First-principles data

monoclinic Ag1 Cu1 S4 in P2/c by DFT-r2SCAN → interband ε$_2$ at 0.5 eV 9.0, interband ε$_2$ at 0.75 eV 32, interband ε$_2$ at 1 eV 22, interband ε$_2$ at 1.25 eV 17, interband ε$_2$ at 1.5 eV 15, interband ε$_2$ at 2 eV 4.4
cubic Cr1 O6 Pa1 Ra2 in Fm$\bar{3}$m by DFT-HSE06 → calculated E$_g$ (direct) 4.66 eV, calculated E$_g$ (with SOC) 4.54 eV
monoclinic Ge2 La6 S1 Te3 in C2/m by r²SCAN+rVV10 → n(La 5d) per atom summed over filled states 2.0, centroid of the occupied La 5d PDOS (E$_F$ = 0) -2.67 eV, n(La 4f) per atom summed over filled states 0.2, centroid of the occupied La 4f PDOS (E$_F$ = 0) -1.99 eV, n(Ge 4s) per atom summed over filled states 1.3, centroid of the occupied Ge 4s PDOS (E$_F$ = 0) -7.64 eV
rhombohedral N1 Sn1 Zr6 in R$\bar{3}$ by DFT-r2SCAN → n(Zr 4d) per atom summed over filled states 3.0, centroid of the occupied Zr 4d PDOS (E$_F$ = 0) -1.59 eV, n(Sn 5s) per atom summed over filled states 1.3, centroid of the occupied Sn 5s PDOS (E$_F$ = 0) -8.07 eV, n(Sn 5p) per atom summed over filled states 3.1, centroid of the occupied Sn 5p PDOS (E$_F$ = 0) -2.76 eV
cubic lanthanum monoxide in I$\bar{4}$3m by r²SCAN+rVV10 → n(La 5d) per atom summed over filled states 1.4, centroid of the occupied La 5d PDOS (E$_F$ = 0) -3.68 eV, n(La 4f) per atom summed over filled states 0.2, centroid of the occupied La 4f PDOS (E$_F$ = 0) -3.90 eV, n(O 2p) per atom summed over filled states 4.7, centroid of the occupied O 2p PDOS (E$_F$ = 0) -5.07 eV
rhombohedral Cl18 In1 Ta6 in R$\bar{3}$ by DFT-r2SCAN → mean Bader charge on indium atoms 1.76 e, mean Bader charge on tantalum atoms 1.51 e, mean Bader charge on chlorine atoms -0.60 e
YScSn2 in Pmc21 by DFT-r2SCAN → average interband ε₂ between 800 and 2500 nm 22
monoclinic Ca2 Cl3 O2 in C2/m by DFT-r2SCAN → magnetic moment per atom 0.00 μ_B/atom